Computed values

GaZn$_{2}$Rh$_{3}$ (P4/mmm) | DFT-r2SCAN | unscreened plasma energy of free electrons 6.22 eV | least unscreened plasma energy over polarisations 5.83 eV | lowest plasmon 19.17 eV | sunlight absorbed by an opaque piece 40 % | daylight through a 10 nm film 28 % | width of hyperbolic range 0.00 eV
GdIn (P4/mmm) | DFT-r2SCAN | unscreened plasma energy of free electrons 3.84 eV | least unscreened plasma energy over polarisations 2.54 eV | lowest plasmon 12.37 eV | sunlight absorbed by an opaque piece 45 % | daylight through a 10 nm film 23 % | width of hyperbolic range 0.00 eV
Ir$_{3}$Sr$_{2}$Ge$_{5}$ (Ibam) | DFT-r2SCAN | unscreened plasma energy of free electrons 2.79 eV | least unscreened plasma energy over polarisations 2.71 eV | lowest plasmon 16.26 eV | sunlight absorbed by an opaque piece 48 % | daylight through a 10 nm film 31 % | width of hyperbolic range 0.00 eV
MgCu3P2 (C2/m) | DFT-r2SCAN | unscreened plasma energy of free electrons 3.23 eV | least unscreened plasma energy over polarisations 2.99 eV | lowest plasmon 17.79 eV | sunlight absorbed by an opaque piece 56 % | daylight through a 10 nm film 29 % | width of hyperbolic range 0.00 eV
InIr$_{2}$La$_{2}$ (Immm) | DFT-r2SCAN | unscreened plasma energy of free electrons 3.34 eV | least unscreened plasma energy over polarisations 2.65 eV | lowest plasmon 11.98 eV | sunlight absorbed by an opaque piece 45 % | daylight through a 10 nm film 29 % | width of hyperbolic range 0.00 eV
Rh4CuGa3 (Pmmm) | DFT-r2SCAN | unscreened plasma energy of free electrons 4.33 eV | least unscreened plasma energy over polarisations 4.15 eV | lowest plasmon 19.05 eV | sunlight absorbed by an opaque piece 44 % | daylight through a 10 nm film 25 % | width of hyperbolic range 0.00 eV
Al$_{2}$ZnPt$_{2}$RhZr$_{3}$ (Amm2) | DFT-r2SCAN | unscreened plasma energy of free electrons 3.54 eV | least unscreened plasma energy over polarisations 2.09 eV | lowest plasmon 16.01 eV | sunlight absorbed by an opaque piece 45 % | daylight through a 10 nm film 19 % | width of hyperbolic range 0.00 eV
SnSc$_{6}$Se$_{3}$S$_{2}$ (C2/m) | DFT-r2SCAN | unscreened plasma energy of free electrons 2.63 eV | least unscreened plasma energy over polarisations 1.96 eV | lowest plasmon 17.92 eV | plasmonic quality −ε1/ε2 at 633 nm 0.03 | sunlight absorbed by an opaque piece 51 % | daylight through a 10 nm film 46 %
Al$_{5}$Ni$_{4}$Y$_{2}$ (Fmmm) | DFT-r2SCAN | unscreened plasma energy of free electrons 3.27 eV | least unscreened plasma energy over polarisations 2.92 eV | lowest plasmon 15.45 eV | sunlight absorbed by an opaque piece 44 % | daylight through a 10 nm film 28 % | width of hyperbolic range 0.00 eV
GaPd$_{6}$La$_{2}$ (P-3m1) | DFT-r2SCAN | unscreened plasma energy of free electrons 3.84 eV | least unscreened plasma energy over polarisations 3.30 eV | lowest plasmon 9.61 eV | sunlight absorbed by an opaque piece 47 % | daylight through a 10 nm film 22 % | width of hyperbolic range 0.00 eV
InMgYSr (P4mm) | DFT-r2SCAN | unscreened plasma energy of free electrons 3.32 eV | least unscreened plasma energy over polarisations 2.00 eV | lowest plasmon 10.93 eV | plasmonic quality −ε1/ε2 at 633 nm 0.34 | sunlight absorbed by an opaque piece 42 % | daylight through a 10 nm film 30 %
Sc3PtIn3Ge2 (P-62m) | DFT-r2SCAN | unscreened plasma energy of free electrons 3.14 eV | least unscreened plasma energy over polarisations 2.69 eV | lowest plasmon 14.11 eV | sunlight absorbed by an opaque piece 48 % | daylight through a 10 nm film 20 % | width of hyperbolic range 0.00 eV